r2SCAN+rVV10 run on single Mg adatom at an A-type step on Mg(0001) finished: distance to the nearest Mg atom (at the step's foot) = 3.02 Å, magnitude of its Hirshfeld spin moment (at the step's foot) = 0.00 μB